Computed values

| Compound | Space group | Case | Method | Remark | Transition level above the bulk valence band (+3/+1, at the core) [eV] | Transition level above the bulk valence band (+1/0, at the core) [eV] | Transition level above the bulk valence band (0/-1, at the core) [eV] |
|---|---|---|---|---|---|---|---|
| SiC | F-43m | interstitial Na at the perfect screw dislocation, Burgers vector 1/2⟨110⟩, line along ⟨110⟩, core structure: glide set, reconstructed with a double period, one defect per 12.3 Å of line | DFT (r2SCAN) | not checked against measurements | 0.40 | 0.89 | 1.56 |